Simulation summary

Compound; Space group; observed; Theory; Result
antifluorite dipotassium hexachlororhenate; -; density 3.34 g/cm³ (298 K); r2SCAN+rVV10; "crystal density 3.45 g/cm³; E_hull (compound itself excluded from the hull) -119 meV atom⁻¹; cohesive energy 3.60 eV per atom"
cubic ScRh3C; Pm-3m, No. 221; -; r²SCAN; "crystal density 9.01 g/cm³; E_hull (compound itself excluded from the hull) 75 meV atom⁻¹; cohesive energy 6.14 eV per atom; density of states at the Fermi level 0.09 per eV per atom"
rhombohedral Hf4As3Te2; R3m, No. 160; -; r2SCAN+rVV10; "crystal density 9.57 g/cm³; E_hull (compound itself excluded from the hull) 7 meV atom⁻¹; cohesive energy 5.65 eV per atom; density of states at the Fermi level 0.34 per eV per atom"
rhombohedral Fe3IrF12; R-3c, No. 167; -; r2SCAN+U; "crystal density 4.91 g/cm³; E_hull (compound itself excluded from the hull) 8 meV atom⁻¹"
monoclinic KSbSe2; C2/c, No. 15; -; r2SCAN+rVV10; "crystal density 4.12 g/cm³; E_hull (compound itself excluded from the hull) -15 meV atom⁻¹; cohesive energy 3.09 eV per atom"
hexagonal TlLuSe2; P63/mmc, No. 194; -; r2SCAN+rVV10; "crystal density 8.15 g/cm³; E_hull (compound itself excluded from the hull) -71 meV atom⁻¹; cohesive energy 4.63 eV per atom"
rhombohedral Sr2Zn2SnN4; R-3m, No. 166; -; r²SCAN; "crystal density 6.40 g/cm³; cohesive energy 3.63 eV per atom"
tetragonal Li2BaGa2; I4/mmm, No. 139; -; r2SCAN+rVV10; "crystal density 4.08 g/cm³; E_hull (compound itself excluded from the hull) 44 meV atom⁻¹; cohesive energy 2.65 eV per atom; density of states at the Fermi level 0.34 per eV per atom"
monoclinic AlF3·3H2O; Pc, No. 7; AlF3(H2O)3 (phase not stated): density 1.914 g/cm³ (298 K); r2SCAN+rVV10; "crystal density 2.18 g/cm³; E_hull (compound itself excluded from the hull) -14 meV atom⁻¹; cohesive energy 4.18 eV per atom"
orthorhombic CsKFe2S4; Cmc21, No. 36; -; r²SCAN; "crystal density 3.02 g/cm³; E_hull (compound itself excluded from the hull) 9 meV atom⁻¹; cohesive energy 3.89 eV per atom"
trigonal RbBi2IF6; P-3m1, No. 164; -; r2SCAN+rVV10; "crystal density 6.77 g/cm³; E_hull (compound itself excluded from the hull) 33 meV atom⁻¹; cohesive energy 3.72 eV per atom"
orthorhombic K5AuO2I2; Pbam, No. 55; -; r²SCAN; "crystal density 4.03 g/cm³; E_hull (compound itself excluded from the hull) -35 meV atom⁻¹; cohesive energy 3.00 eV per atom"